Computed values

| Crystal | Space group | Method | Result |
|---|---|---|---|
| K3Na3VI8 | R-3m, No. 166 | r²SCAN+U+rVV10 | mean Bader charge (K) 0.82 e; mean Bader charge (Na) 0.87 e; mean Bader charge (V) 1.25 e; mean Bader charge (I) -0.79 e |
| NaCaVF6 | P4_2nm, No. 102 | r²SCAN+U shifted to the HSE06 gap | refractive index at long wavelengths 1.44; electronic permittivity 2.07; refractive index at 589 nm 1.45; birefringence at long wavelengths 0.017; birefringence at 589 nm 0.018; Abbe number 78 |
| Sc2CS | P6_3/mmc, No. 194 | r2SCAN meta-GGA | colour CIELAB (L*) 69; colour CIELAB (a*) -3; colour CIELAB (b*) 3; colour CIELAB (C*) 4 |
| Mg3Rh4Ga | R-3m, No. 166 | r2SCAN meta-GGA | elastic constant (C11) 254 GPa; elastic constant (C12) 99.5 GPa; elastic constant (C13) 89.7 GPa; elastic constant (C33) 266 GPa; elastic constant (C44) 70.3 GPa; elastic constant (C14) -8.7 GPa |
| GaHf4S8 | F-43m, No. 216 | r2SCAN meta-GGA | unscreened plasma energy of free electrons 2.90 eV; lowest plasmon 1.61 eV; width of clear window above plasmon 0.00 eV; sunlight absorbed by an opaque piece 63 %; daylight through a 10 nm film 85 %; mean interband ε2 from 800 to 2500 nm 11 |
| BaLaAlS4 | P2_1/m, No. 11 | r²SCAN+rVV10 | electron mass (at 17° from c) 0.54 m_e; electron mass (along b) 0.74 m_e; electron mass (at 17° from the normal to the bc plane) 1.0 m_e |
| Ca2LaCBi | P4/mmm, No. 123 | r²SCAN+rVV10 | band centre from the Fermi level (filled shells, Bi 6s) -11.07 eV; electrons per atom (filled shells, Bi 6p) 4.3; band centre from the Fermi level (filled shells, Bi 6p) -2.63 eV |
| ZnSO4·4H2O | P21/c | r²SCAN+rVV10 | energy above hull 0.0 meV/atom; cohesive energy 3.84 eV/atom; density 2.55 g/cm³ |